baddeleyite-type hafnia, lithium substitutional on hafnium (Li_Hf), spin-polarized, total moment 1 μB at charge state 0 and 0 μB at charge state -1
functional: DD-r²SCAN
acceptor ionization energy (0/-): 1.90 eV
E_CBM - E(0/-): 4.68 eV